When Cd2SeTe [P3m1, No. 156] is calculated with bond-order (force field), the shear modulus (Hill average) is 17.90 GPa, the Young's modulus (Hill average) is 47.21 GPa, the elastic constant C11 is 66.01 GPa, the elastic constant C12 is 35.75 GPa, the elastic constant C13 is 28.01 GPa and the elastic constant C33 is 74.81 GPa.